DFT results

We ran r²SCAN on an In atom (bonded to 4 O and 1 H; to 5 O without the defect; 2.09 Å from the defect) at an O vacancy holding one H (charge -1; as H on metal; the missing O was bonded to 1 In and 2 Zn; nearest metals In at 1.7 Å, Zn at 1.8 Å, Zn at 1.9 Å, Zn at 2.5 Å and Zn at 3.2 Å) in a-InGaZnO₄ at a low density of 5.24 g/cm³ (remark: such values missed their lab check, which had only other elements; a learned potential made the glass; metals trap two of the electrons, and in HSE06 such forms are almost never as stable as charge +1) and found that its quadrupole coupling constant C_Q of ¹¹⁵In is -226 MHz and its asymmetry parameter η of the electric field gradient tensor is 0.02.
When an In atom (bonded to 5 O; 3.90 Å from the defect) at an O vacancy holding two H (charge 0; as two H on metals; the missing O was bonded to 1 In, 1 Ga and 2 Zn; nearest metals In at 1.9 Å, Ga at 2.0 Å, Zn at 2.1 Å, Zn at 2.2 Å and Zn at 3.6 Å) in non-crystalline In–Ga–Zn oxide with [In]:[Ga]:[Zn] = 2:1:1 is calculated with HSE06 on r2SCAN geometries (remark: such values missed their lab check, which had only other elements; a learned potential made the glass), the quadrupole coupling constant C_Q of ¹¹⁵In is -303 MHz.